| crystal | space group | case | functional | remark | result |
|---|---|---|---|---|---|
| wollastonite (CaSiO3) | P-1 | holes | HSE06 + SOC | The holes are so heavy that they may hop rather than move in bands, which the calculation assumes | Seebeck coefficient at 300 K (doping 1e+18 per cm³) 728 μV/K; Seebeck coefficient at 300 K (doping 1e+19 per cm³) 530 μV/K; Seebeck coefficient at 300 K (doping 1e+20 per cm³) 332 μV/K; Seebeck coefficient at 300 K (doping 1e+21 per cm³) 135 μV/K |
| tetragonal ordered GaSb0.75As0.25 | #121 | free carriers (electrons) | HSE06 + SOC | - | Seebeck coefficient at 300 K (doping 1e+18 per cm³) -291 μV/K; Seebeck coefficient at 300 K (doping 1e+19 per cm³) -139 μV/K; Seebeck coefficient at 300 K (doping 1e+20 per cm³) -53 μV/K |
| Ag2HfTeO6 | R3 | holes | r2SCAN + SOC | The undoped crystal's own electrons and holes change the coefficient by 10 μV/K or more up to 10¹⁹ per cm³ at 900 K, and the second set's often at heavier doping and lower temperature too. Those values, of which some even have their sign reversed, hang on the gap, and on giving electrons and holes the same relaxation time. r2SCAN usually makes a gap too narrow. HSE06 gives these bands a gap of 2.31 eV | Seebeck coefficient at 300 K (doping 1e+18 per cm³) 781 μV/K; Seebeck coefficient at 300 K (doping 1e+19 per cm³) 583 μV/K; Seebeck coefficient at 300 K (doping 1e+20 per cm³) 385 μV/K; Seebeck coefficient at 300 K (doping 1e+21 per cm³) 191 μV/K |
| monoclinic Hf2TeS6 | #12 | free carriers (electrons) | HSE06 + SOC | - | Seebeck coefficient at 300 K (doping 1e+18 per cm³) -516 μV/K; Seebeck coefficient at 300 K (doping 1e+19 per cm³) -318 μV/K; Seebeck coefficient at 300 K (doping 1e+20 per cm³) -126 μV/K; Seebeck coefficient at 300 K (doping 1e+21 per cm³) -43 μV/K |
| monoclinic titanium niobium oxide TiNb2O7 | #8 | free holes | r2SCAN + SOC | The holes are so heavy that they may hop rather than move in bands, which the calculation assumes | Seebeck coefficient at 300 K (doping 1e+18 per cm³) 782 μV/K; Seebeck coefficient at 300 K (doping 1e+19 per cm³) 583 μV/K; Seebeck coefficient at 300 K (doping 1e+20 per cm³) 384 μV/K; Seebeck coefficient at 300 K (doping 1e+21 per cm³) 177 μV/K |
| tetragonal Rb2ScSi4O10F | #87 | free holes | r2SCAN + SOC | - | Seebeck coefficient at 300 K (doping 1e+18 per cm³) 696 μV/K; Seebeck coefficient at 300 K (doping 1e+19 per cm³) 498 μV/K; Seebeck coefficient at 300 K (doping 1e+20 per cm³) 301 μV/K; Seebeck coefficient at 300 K (doping 1e+21 per cm³) 113 μV/K |
| trigonal P | #164 | free holes | HSE06 + SOC | - | Seebeck coefficient at 300 K (doping 1e+18 per cm³) 556 μV/K; Seebeck coefficient at 300 K (doping 1e+19 per cm³) 358 μV/K; Seebeck coefficient at 300 K (doping 1e+20 per cm³) 163 μV/K; Seebeck coefficient at 300 K (doping 1e+21 per cm³) 30 μV/K |
| rhombohedral Zn3GaB6PO12 | #160 | free holes | HSE06 + SOC | - | Seebeck coefficient at 300 K (doping 1e+18 per cm³) 785 μV/K; Seebeck coefficient at 300 K (doping 1e+19 per cm³) 587 μV/K; Seebeck coefficient at 300 K (doping 1e+20 per cm³) 388 μV/K; Seebeck coefficient at 300 K (doping 1e+21 per cm³) 187 μV/K |
| rhombohedral bismuth indium selenide BiInSe3 | #160 | free carriers (electrons) | r2SCAN + SOC | The undoped crystal's own electrons and holes change the coefficient by 10 μV/K or more up to 10¹⁸ per cm³ at 600 K and up to 10¹⁹ at 900 K, and the second set's often at heavier doping and lower temperature too. Those values hang on the gap, and on giving electrons and holes the same relaxation time. r2SCAN usually makes a gap too narrow. HSE06 gives these bands a gap of 0.64 eV | Seebeck coefficient at 300 K (doping 1e+18 per cm³) -347 μV/K; Seebeck coefficient at 300 K (doping 1e+19 per cm³) -160 μV/K; Seebeck coefficient at 300 K (doping 1e+20 per cm³) -63 μV/K; Seebeck coefficient at 300 K (doping 1e+21 per cm³) -39 μV/K |
| Mg4ZnSe5 | R3m | holes | r2SCAN + SOC | - | Seebeck coefficient at 300 K (doping 1e+18 per cm³) 458 μV/K; Seebeck coefficient at 300 K (doping 1e+19 per cm³) 262 μV/K; Seebeck coefficient at 300 K (doping 1e+20 per cm³) 104 μV/K; Seebeck coefficient at 300 K (doping 1e+21 per cm³) 38 μV/K |
| trigonal Ag6Mo2O7ClF3 | #156 | free carriers (electrons) | r2SCAN + SOC | - | Seebeck coefficient at 300 K (doping 1e+18 per cm³) -474 μV/K; Seebeck coefficient at 300 K (doping 1e+19 per cm³) -279 μV/K; Seebeck coefficient at 300 K (doping 1e+20 per cm³) -110 μV/K; Seebeck coefficient at 300 K (doping 1e+21 per cm³) -20 μV/K |
| monoclinic Ca2Sb2O2Se3 | #12 | free holes | r2SCAN + SOC | The undoped crystal's own electrons and holes change the coefficient by 10 μV/K or more up to 10¹⁸ per cm³ at 600 K and up to 10¹⁹ at 900 K, and the second set's often at heavier doping and lower temperature too. Those values hang on the gap, and on giving electrons and holes the same relaxation time. r2SCAN usually makes a gap too narrow. HSE06 gives these bands a gap of 0.63 eV | Seebeck coefficient at 300 K (doping 1e+18 per cm³) 368 μV/K; Seebeck coefficient at 300 K (doping 1e+19 per cm³) 181 μV/K; Seebeck coefficient at 300 K (doping 1e+20 per cm³) 56 μV/K |